First-principles data

At the DFT (PBEsol) level, the (010) surface of AgS [C2/c] (4.2 Å film) shows a surface energy per unit area of 0.79 J m⁻².
At the MACE-MPA-0 (machine-learned potential) level, a (100) slab of AgCuAl [I4mm] (11.0-Å-thick slab) shows a surface energy per unit area of 1.18 J m⁻².
According to DFT (LDA), the (001) surface of Te11Se [C2] (17.7 Å film) (remark: doubtful: it includes the strain energy of another functional's geometry) has a surface energy per unit area of 0.57 J m⁻².
At the DFT (PBE) level, a (11-20) slab of barium disilicide (BaSi2) [P6/mmm] (8.2-Å-thick slab) (remark: doubtful: it includes the strain energy of another functional's geometry) shows a surface energy per unit area of 0.29 J m⁻².
At the PET-MAD-S 1.6 (machine-learned potential) level, a (100) slab of Pb6S3SeTe2 [C2/m] (13.2-Å-thick slab) shows a surface energy per unit area of 0.27 J m⁻².
When Co (Fm-3m) is measured, the mean surface energy is 2.282 J/m² (high temperature, near melting point). According to CHGNet 0.3.0 (machine-learned potential), a (110) slab of cobalt (Co) [Fm-3m] (10.0-Å-thick slab) has a surface energy per unit area of 1.70 J m⁻².
According to DFT (PBE), the (100) surface of Ta2O5 [Cmmm] (5.8 Å film) has a surface energy per unit area of 0.63 J m⁻².
According to DFT (PBEsol), the (110) surface of B2 AlPd [Pm-3m] (10.8 Å film) has a surface energy per unit area of 1.38 J m⁻².
At the DFT (PBE) level, a (110) slab of half-Heusler VFeSb (8.1-Å-thick slab) (remark: doubtful: it includes the strain energy of another functional's geometry) shows a surface energy per unit area of 1.76 J m⁻².
At the DFT (PBEsol) level, a (100) slab of Pb4SnSe5 [I4/mmm] (6.4-Å-thick slab) shows a surface energy per unit area of 0.56 J m⁻².
At the DFT (PBE) level, the (010) surface of SnGeTe2 [Cm] (8.6 Å film) (remark: doubtful: it includes the strain energy of another functional's geometry) shows a surface energy per unit area of 0.19 J m⁻².
According to WC, the (110) surface of CuAlTe2 [I-42d] (6.4 Å film) (remark: doubtful: it includes the strain energy of another functional's geometry) has a surface energy per unit area of 0.36 J m⁻².